Computed values

When the reaction HCOOH* + Cl* → HCOO* + HCl* on Co(0001) is calculated with RPBE//rev-vdW-DF2 (remark: not checked against measurements), the Δ$_r$E for separately adsorbed species is 0.96 eV. When the loss of one O atom from adsorbed RuO$_2$ to the Ru(10-11) surface, leaving RuO* and O* is calculated with optB88-vdW//rev-vdW-DF2 (remark: this method puts whole depositions too far uphill), the Δ$_r$E for separately adsorbed species is -0.10 eV. We ran HSE06-D3(BJ)//r2SCAN+rVV10 on the reaction O-H* + Ru(EtCp)2 → O-Ru(EtCp)* + EtCpH (Ru(EtCp)2 = bis(ethylcyclopentadienyl)ruthenium) at a full inhibitor layer of butyl(dimethylamino)dimethylsilane (bound by SiMe2(nBu)(NMe2) + H* → SiC6H15* + C2H7N; 2.1 per nm²) on amorphous SiO$_2$ with 4.1×10¹⁴ OH/cm² (1.45 nm² periodic slab model) (remark: not checked against measurements; one patch of a glass that a learned potential made; the slab has a lower form) and found that its reaction energy with the products still adsorbed, referenced to the separated reactants is 1.61 eV. We ran rev-vdW-DF2 on the reaction CH3NCH* → CH3NC* + H* on Mo(321) (remark: not checked against measurements) and found that its Δ$_r$E for separately adsorbed species is -0.43 eV. When the reaction [C5H7O2]* + HfCp(NMe2)3 → NMe2* + [C5H7O2]Hf(C5H5)(NMe2)2* (HfCp(NMe2)3 = (cyclopentadienyl)tris(dimethylamido)hafnium) at a full inhibitor layer of acetylacetone (enol) (bound by Hacac → C5H7O2* + ½ H2; 2.7 per nm²), less one molecule per cell, on bare Cu(111) (1.48 nm² cell) is calculated with rev-vdW-DF2//r2SCAN+rVV10 (remark: not checked against measurements; a product has no bond to the surface, and might desorb), the reaction energy with the products still adsorbed, referenced to the separated reactants is -1.49 eV. We ran r2SCAN+rVV10 on the reaction SiH2Cl* → SiH* + HCl(g) (elimination from an adsorbed fragment; the group's Cl leaves with one of its own H atoms) at the two atoms of one dimer (Si-SiH2Cl and Si-H) on otherwise H-covered Si(001)-2×1 (2.36 nm² cell) (remark: not checked against measurements) and found that its ΔE$_{rxn}$ (separated products) is 2.86 eV, its energy of reaction to the adsorbed products (desorption not included) is 2.61 eV and its desorption energy of the gaseous product is 0.25 eV. We ran rev-vdW-DF2//r2SCAN+rVV10 on the reaction [C5H9O2]* + MoCl5 → Cl* + [C5H9O2]MoCl4 at a full inhibitor layer of pivalic acid (bound by tBuCOOH + OH* → C5H9O2* + H2O; 3.6 per nm²), less one molecule per cell, on amorphous Al$_2$O$_3$ with 7.2×10¹⁴ OH/cm² (1.11 nm² periodic slab model) (remark: not checked against measurements; one patch of a glass that a learned potential made; the slab has a lower form) and found that its net reaction energy with reactants and products at infinite separation is 0.03 eV. We ran r2SCAN+rVV10//rev-vdW-DF2 on HCOOH(ads) → HCOO(ads) + H(ads) on Rh(111) at a CO precoverage of 6.0 nm⁻² (periodic surface cell of 1.01 square nanometres) (remark: not checked against measurements; the slab's lower magnetic state isn't used) and found that its Δ$_r$E for separately adsorbed species is -0.52 eV.